At the rev-vdW-DF2 level, MoH2Cp2 adsorbed on Mo(110) (remark: some starts fell apart, so it may be short-lived) shows a ΔE_ZPE upon adsorption of -0.13 eV, a Bader charge on the adsorbate (net) of -1.12 e, a work function shift on adsorption at 1 adsorbate per 1.75 nm² of -0.94 eV and a highest-frequency harmonic mode of the adsorbate of 3149 cm-1.